Computed values

Compound  Functional  Result
I41/amd MoB(001) on I4/mmm PbF4(001)  r2SCAN+rVV10  minimum interfacial distance 1.37 Å; interfacial dipole shift -3.75 eV
fcc Al(111) grown on orthorhombic CaCl$_{2}$(010)  r2SCAN+rVV10  minimum interfacial distance 2.49 Å; interfacial dipole shift -0.568 eV
antifluorite Ir$_{2}$P(111) grown on fluorite ThO$_{2}$(111)  r2SCAN+rVV10  minimum interfacial distance 2.13 Å; interfacial dipole shift 1.62 eV
MAX-phase Ti$_{2}$AlN(0001) grown on cubic ZnS(110)  r2SCAN+rVV10  minimum interfacial distance 2.42 Å; interfacial dipole shift 0.826 eV
fcc Pt(100) grown on tetragonal Ba$_{3}$In$_{2}$O$_{6}$(001)  r2SCAN+rVV10  minimum interfacial distance 2.10 Å; interfacial dipole shift 2.81 eV
hexagonal CdS(10$\bar{1}$0) grown on SiC(100) [F$\bar{4}$3m]  r2SCAN+rVV10  minimum interfacial distance 1.78 Å
cubic C(110) grown on cubic ScNiBi(110)  r2SCAN+rVV10  minimum interfacial distance 2.09 Å
hexagonal Ti$_{5}$Si$_{3}$(10$\bar{1}$0) grown on cubic GaSb(110)  r2SCAN+rVV10  minimum interfacial distance 2.60 Å; interfacial dipole shift -0.781 eV
Fm-3m Ag(100) on P-3m1 La2O2S(0001)  r2SCAN+rVV10  minimum interfacial distance 2.38 Å; interfacial dipole shift 1.02 eV
hexagonal Mg(0001) grown on hexagonal BN(0001)  r2SCAN+rVV10  minimum interfacial distance 3.90 Å; interfacial dipole shift 0.466 eV
hexagonal Co(0001) grown on tetragonal PbClF(001), fit 2  r2SCAN+rVV10  minimum interfacial distance 2.37 Å; interfacial dipole shift 0.581 eV
rhombohedral Bi$_{4}$Se$_{3}$(0001) grown on tetragonal SnO$_{2}$(101), fit 2  r2SCAN+rVV10  minimum interfacial distance 2.63 Å; interfacial dipole shift -1.51 eV
hexagonal WC(10$\bar{1}$1) grown on cubic Li$_{3}$Sb(110), fit 2  r2SCAN+rVV10  minimum interfacial distance 2.25 Å; interfacial dipole shift 0.265 eV
cubic Xe(100) grown on orthorhombic Zn$_{2}$SnO$_{4}$(001) [spinel (100)]  r2SCAN+rVV10  minimum interfacial distance 3.46 Å; interfacial dipole shift -0.415 eV
cubic SrF$_{2}$(110) grown on trigonal SiO$_{2}$(10$\bar{1}$1), fit 2  r2SCAN+rVV10  minimum interfacial distance 1.61 Å
rock-salt MgO(100) grown on SiO$_{2}$(001) [I$\bar{4}$2d]  r2SCAN+rVV10  minimum interfacial distance 1.64 Å
monoclinic Ir$_{4}$Si$_{5}$(001) grown on trigonal MgBr$_{2}$(0001)  r2SCAN+rVV10  minimum interfacial distance 3.14 Å; interfacial dipole shift 0.659 eV
Fm-3m Cu(110) on Pm-3m BaSnO3(110), fit 2  r2SCAN+rVV10  minimum interfacial distance 1.91 Å; interfacial dipole shift -0.132 eV
orthorhombic V$_{3}$B$_{4}$(001) grown on cubic BaSnO$_{3}$(100)  r2SCAN+rVV10  minimum interfacial distance 2.05 Å; interfacial dipole shift 0.815 eV
I4/mmm In(001) on Pbcn BiVO4(010)  r2SCAN+rVV10  minimum interfacial distance 2.38 Å; interfacial dipole shift -1.00 eV
cubic YB$_{6}$(110) grown on orthorhombic SrHfO$_{3}$(001)  r2SCAN+rVV10  minimum interfacial distance 1.43 Å; interfacial dipole shift 1.73 eV
fcc Ag(100) grown on cubic KZnF$_{3}$(100)  r2SCAN+rVV10  minimum interfacial distance 2.55 Å; interfacial dipole shift -0.202 eV
tetragonal Rb$_{2}$HgO$_{2}$(001) grown on cubic CoAl$_{2}$O$_{4}$(100)  r2SCAN+rVV10  minimum interfacial distance 1.84 Å; interfacial dipole shift -4.74 eV
P-6m2 NbN(10-10) on P63mc AlN(10-10)  r2SCAN+rVV10  minimum interfacial distance 1.54 Å; interfacial dipole shift 0.645 eV